| Crystal | Space group | Case | Method | Mean lattice thermal conductivity in grains of 20 nm at 300 K by the Boltzmann equation in r2SCAN, with one element's mass changed [W/(m K)] |
|---|---|---|---|---|
| rock-salt magnesium selenide | Fm$\bar{3}$m, no. 225 | temperature: 300, grain: 20, mass of: Mg, mass: 6.0 | Boltzmann equation in r2SCAN+rVV10, with Mg's mass set to 6 | 4.59 |
| TlSe-type thallium indium disulfide | - | temperature: 300, grain: 20, mass of: In, mass: 300.0 | Boltzmann equation in r2SCAN+rVV10, with In's mass set to 300 | 0.67 |
| Ga$_4$HgAs$_4$S | I$\bar{4}$, no. 82 | temperature: 300, grain: 20, mass of: Hg, mass: 69.7 | Boltzmann equation in r2SCAN+rVV10, with Hg's mass set to 69.7 | 1.52 |
| Ga$_4$HgSb$_4$Te | R3m, no. 160 | temperature: 300, grain: 20, mass of: Hg, mass: 69.7 | Boltzmann equation in r2SCAN, with Hg's mass set to 69.7 | 1.88 |
| Mg2HgCdSe4 | I-42m | temperature: 300, grain: 20, mass of: Hg, mass: 112.4 | Boltzmann equation in r2SCAN+rVV10, with Hg's mass set to 112.4 | 1.15 |
| SnMgP$_2$ | I$\bar{4}$2d, no. 122 | temperature: 300, grain: 20, mass of: Mg, mass: 112.4 | Boltzmann equation in r2SCAN+rVV10, with Mg's mass set to 112.4 | 3.36 |
| silver(III) oxide (Ag$_2$O$_3$) | Fdd2, no. 43 | temperature: 300, grain: 20, mass of: O, mass: 108.0 | Boltzmann equation in r2SCAN, with O's mass set to 108 | 2.46 |
| In3AsSe6 | P-1 | temperature: 300, grain: 20, mass of: Se, mass: 127.6 | Boltzmann equation in r2SCAN+rVV10, with Se's mass set to 127.6 | 0.53 |